C4H3BF2LiNO4 (Pnma)
functional: r2SCAN+rVV10
valence-band separation E_v1 − E_v2: 0.00 eV

SrLaGa3O7 (Cmm2)
functional: r²SCAN
valence-band separation E_v1 − E_v2: 0.01 eV

Li2PbGeS4 (I-42m)
functional: r²SCAN
valence-band separation E_v1 − E_v2: 0.20 eV

orthorhombic CaGeS₂ (Pmc2₁, #26)
functional: r²SCAN
valence-band separation E_v1 − E_v2: 0.05 eV

orthorhombic KCeAgS₃ (Cmcm, #63)
functional: r2SCAN+rVV10
valence-band separation E_v1 − E_v2: 0.00 eV

SrAs2S4 (P1)
functional: r2SCAN+rVV10
valence-band separation E_v1 − E_v2: 0.44 eV

TlLaP2S6 (P21/c)
functional: r2SCAN+rVV10
valence-band separation E_v1 − E_v2: 0.00 eV

rhombohedral Na₈OI₃Br₃ (R3̄m, #166)
functional: r2SCAN+rVV10
valence-band separation E_v1 − E_v2: 0.01 eV

BaSmCl5 (C2/c)
functional: r2SCAN+rVV10
valence-band separation E_v1 − E_v2: 0.30 eV

triclinic C₁₁H₁₇Br₂InN₄OS (P1̄, #2)
functional: r2SCAN+rVV10
valence-band separation E_v1 − E_v2: 0.11 eV

triclinic C₁₄H₁₂BrClOS (P1, #1)
functional: r2SCAN+rVV10
valence-band separation E_v1 − E_v2: 0.00 eV

orthorhombic Rb₂Li₁₄Hf₃O₁₄ (Immm, #71)
functional: r²SCAN
valence-band separation E_v1 − E_v2: 0.00 eV